Calculated properties

1. SiO2(0001) face of α-quartz with a geminal silanol density of 9.7 per nm², reaction O-H* + Si2Cl6 → O-Si(SiCl3)Cl2* + HCl (first ligand exchange; SiCl3 = trichlorosilyl), A = 1.44 nm² per surface cell: HSE06-D3(BJ)//r²SCAN+rVV10 (remark: r2SCAN+rVV10 missed its lab check on barriers; a higher saddle may lie on the way; the saddle covers only part of the step) Ea (relative to the adsorbed state) 0.92 eV, transition state energy with respect to the isolated reactants 0.35 eV, ΔE‡_rev (adsorbed products) 0.95 eV, max(Ej − Ei) over all states i and later states j of the reaction path, including the desorbed state 0.92 eV